Computed values

DFT-PBEsol run on Pb2MgZnSe4 in Pm, #6 finished: calculated smallest direct gap = 1.779 eV
WC run on RbAuCl4 in C2/c, #15 finished: calculated smallest direct gap = 1.953 eV
WC run on CdBe2S3 in Cc, #9, same cell size and shape as MgBe2S3 finished: calculated smallest direct gap = 3.008 eV
DFT (LDA) run on AgSc4AlSe8 in P-42m, #111, under uniaxial strain of +2.4% in the [100] direction finished: calculated smallest direct gap = 1.628 eV
DFT-r2SCAN run on Pb2SSe, sheet, biaxially strained in plane by -0.8% finished: calculated smallest direct gap = 1.792 eV
BLYP run on NaCaSbCl6 in P312, #149 finished: calculated smallest direct gap = 3.266 eV
GW (G0W0@r²SCAN) run on Cd3Hg2S5 in Imm2, #44 finished: calculated smallest direct gap = 1.120 eV
WC run on Cd2Zn3STe4 in R3m, #160, +6.75% [1-100]/[11-20] shear strain finished: calculated smallest direct gap = 0.227 eV